Computed values

Within r²SCAN, an ordered alloy with Se on 1 of 8 As sites in GaAs in F-43m (neutral Ga8As7Se cell of symmetry F-43m, in tension along [111], other stresses relaxed) is found to have a [1-10] lateral strain at a longitudinal tensile strain of 13.2% of -2.1 %, a [1-10] lateral strain at a longitudinal tensile strain of 13.8% of -2.1 %, a [1-10] lateral strain at a longitudinal tensile strain of 14.4% of -2.1 % and a [1-10] lateral strain at a longitudinal tensile strain of 15% of -2.1 %.
the reaction SiHN(C(CH3)(NCH3))(CH3)* → SiN(C(CH3)(NCH3))(CH3)* + H* on Co/Si-terminated CoSi2(110) was studied in harmonic transition-state theory on r2SCAN+rVV10//rev-vdW-DF2 (remark: the same calculation in rev-vdW-DF2 missed its lab check on barriers), where its 200 °C forward rate constant, log10(k/s⁻¹) equals 5.5, its 300 °C forward rate constant, log10(k/s⁻¹) equals 6.9, its 400 °C forward rate constant, log10(k/s⁻¹) equals 7.8 and its log10 of the reverse rate coefficient in s⁻¹ per surface site at 300 °C, for unit coverages of the reacting species equals 0.4.
Within PBEsol, the band of the rock of CH3 bonded to C (the highest in wavenumber of 3 such; 4 modes per cell) at the reacting site after the step O-H* + Mo(NtBu)2(NMe2)2 → O-Mo(NtBu)2(NMe2)* + HNMe2 on (101) surface of α-cristobalite SiO2 with 4.9 Q³ silanols/nm² (1.6 nm² cell) (remark: not checked against measurements; the product may have lower forms) is found to have a per-cell infrared absorption intensity for light polarized normal to the surface of 2.2 km/mol.
A Ti-for-Hf substitution adjacent to a Sr-for-Hf substitution in ordered Hf0.5Zr0.5O2 in Pc (polar orthorhombic phase, Hf and Zr in alternate (001) planes, charge -1, spin 1/2, about C1 symmetry, nucleus: Sr with 8 O at 2.33 to 3.02 Å, part of the defect, 2.33 Å from the atom with the most spin) was studied in DD-PBE0 on HSE06 geometries (remark: this charge is never the stable one; the sign means little, as η is near 1), where its ⁸⁷Sr QCC (eQV_zz/h) equals -34.0 MHz.
the gas-phase oxidative addition Rh(hfac)(CO)2 + H2O → RhH(hfac)(OH)(CO)2 (hfac: hexafluoroacetylacetonate) was studied in r2SCAN-D4//ωB97X-D3(BJ) (remark: the same calculation in ωB97M-V missed its lab check on transition metals' reaction enthalpies), where its ΔrH(298 K) equals 83.1 kJ/mol.
The reaction Y(hfac)2* + F* + Hhfac(g) → Y(hfac)3* + HF(g) at the added Y atom (originally bonded to 6 F) on YF3(010) with one added YF3 unit (1.66 nm² cell) was studied in r2SCAN+rVV10 (remark: not checked against measurements), where its energy of reaction for ligand uptake equals -0.32 eV.
the reaction Al(CH3)2Cl* + ZrBr4* → Al(CH3)2BrCl* + ZrBr3* on Al-terminated D023-ZrAl3(110) was studied in r2SCAN+rVV10//rev-vdW-DF2 (remark: the same calculation in rev-vdW-DF2 missed its lab check; the saddle is only one stage's, and another may be higher; a much lower path may exist; DFT didn't follow the whole path), where its activation energy relative to the separately adsorbed reactants equals 1.95 eV.
S on O's site near the interface of amorphous HfO2 on monolayer WS2 (3.0 Å into the amorphous HfO2 from interface 1, at a site bonded to 3 Hf, Fermi level at the VBM of monolayer WS2, against orthorhombic S8 and O2 molecules) was studied in r2SCAN+rVV10 (remark: one site in one model; includes a wider rearrangement of the stack; not checked against measurements), where its formation energy for a defect charge of +1 equals 4.59 eV.
Rh interstitial in a-As2Se3 (charge +3, Fermi level at mid-gap, mean over cells' lowest sites) was studied in PBEsol on r2SCAN geometries (remark: not checked against measurements; a learned potential made the glass; the guest binds to a flaw of the glass in some cells), where its solution energy referenced to bulk Rh equals 0.46 eV and its dissolution energy with respect to a free Rh atom equals -6.22 eV.
Within r2SCAN + one-dimensional multiphonon theory with HSE06 coupling, the O vacancy adjacent to a Lu-for-Hf substitution in baddeleyite-type hafnium oxide (on the O site with 3 Hf neighbours at a mean 2.08 Å, net spin 0 μB at charge -1 and 1 μB at charge -2) (remark: the pair isn't bound at some charges; one charge would lose its carrier to a band; such values missed their lab check badly, and real capture can be far faster) is found to have a direct multiphonon electron capture cross-section at 300 K, charge state -1 of 4.7e-21 cm².
Within r2SCAN ΔSCF on r2SCAN+rVV10 geometries, a surface O atom (bonded to 2 Ga, and to Si of the adsorbate; 0.1 Å above the adsorbate-free surface's top heavy atom; O-Ga 1.87 to 2.11 Å, O-adsorbate Si 1.64 Å) beside reacted SiH(NMe2)3 (split into C4H12N2Si (on Ga and O), H (on Ga) and C2H6N (on Ga)) on bare β-Ga2O3 (010) surface (coverage 0.73 per nm²) (remark: its lab check passed, but had no case like this; the surface is metastable, as it has a lower form; other products may be lower) is found to have an EB(O 1s) (adsorbate-free surface E_vac = 0, calibrated to one experimental line) of 537.78 eV, an O 1s relative binding energy (substrate line set to zero) of 1.44 eV, an initial-state term of ΔEB(O 1s) relative to the substrate line of 1.14 eV and a ΔBE_final(O 1s) vs. substrate peak of 0.30 eV.
Within RPBE at r2SCAN's lattice, an Al-for-Zn substitution adjacent to an Ag-for-Zn substitution in wurtzite zinc oxide in P6_3mc (charge 0, C1 symmetry) is found to have an interatomic distance d_Al–O from the defect Al, averaged over 4 adjacent O atoms of 1.781 Å.
A Zr-for-Al substitution adjacent to a Zn-for-Al substitution in wurtzite aluminum nitride in P6_3mc (charge +1, spin 1/2, about Cs symmetry, nucleus: Zn with 4 N at 1.96 to 2.18 Å, part of the defect, 2.18 Å from the atom with the most spin) was studied in DD-PBE0 on HSE06 geometries (remark: the isotropic part lacks core polarization), where its isotropic part of the zinc-67 hyperfine coupling equals -54.5 MHz and its ⁶⁷Zn dipolar hyperfine coupling T (A∥ = a_iso + 2T) equals 9.41 MHz.
Si on Al's site next to a vacancy of O in rhombohedral LaAlO3 in R-3c (charge +1, atom: O with 1 Si at 1.83 Å, 1 Al at 1.99 Å and 4 La at 2.58 to 2.80 Å, 1.8 Å from the defect) was studied in r2SCAN ΔSCF (remark: such values missed their lab check), where its O 1s XPS chemical shift relative to the defect-free host equals 0.38 eV, its initial-state contribution to the O 1s core-level shift relative to the perfect crystal equals 0.62 eV and its final-state term of the O 1s CLS (referenced to the defect-free bulk) equals -0.24 eV.
Within r2SCAN on r2SCAN+rVV10 geometries, one CH4 molecule in amorphous As2Se3 (at one cell's lowest site, centred 2.97 Å from the nearest atom of the undisturbed glass, closest contact H to Se 2.78 Å) (remark: not checked against measurements; a learned potential made the glass) is found to have an E(host + dissolved gas) − E(host) − E(free gas) of 0.17 eV.
One He atom in amorphous phase of WO3 (at one cell's lowest site, centred 3.01 Å from the nearest atom of the undisturbed glass, closest contact He to O 3.02 Å) was studied in r2SCAN on r2SCAN+rVV10 geometries (remark: not checked against measurements; a learned potential made the glass; its cells are open ones, with large voids), where its E(host + dissolved gas) − E(host) − E(free gas) equals 0.00 eV.